Calculated properties

decomposition of adsorbed RuCl to Ru and Cl adatoms on Ru(0001) precovered with 11.8 × 10¹⁴ O atoms/cm², supercell area of 1.02 nm² / harmonic transition-state theory on r²SCAN+rVV10//rev-vdW-DF2 (remark: the same calculation in rev-vdW-DF2 missed its lab check on clean surfaces' barriers; the layer rearranges into a higher form than its reference, and a lower one may exist; no saddle, and the path may rise further) / log10 k<sub>f</sub>(200 °C) in s⁻¹: 8.3 / log10 k<sub>f</sub>(300 °C) in s⁻¹: 9.0 / log10 k<sub>f</sub>(400 °C) in s⁻¹: 9.5 / log10 of the reverse rate coefficient in s⁻¹ per surface site at 300 °C, for unit coverages of the reacting species: 13.0
Mo(CH₂CHCH₂)(CO)₂(ads) → Mo(CO)₂(ads) + CH₂CHCH₂(ads) on Mo(321) / harmonic transition-state theory on rev-vdW-DF2 (remark: this method missed its lab check on barriers; the barrier may be far too high, as the path may not begin at the reactant's lowest pose; DFT didn't follow the whole path) / log10 k<sub>f</sub>(200 °C) in s⁻¹: 3.6 / log10 k<sub>f</sub>(300 °C) in s⁻¹: 5.2 / log10 k<sub>f</sub>(400 °C) in s⁻¹: 6.4 / log10 of the reverse rate coefficient in s⁻¹ per surface site at 300 °C, for unit coverages of the reacting species: 3.4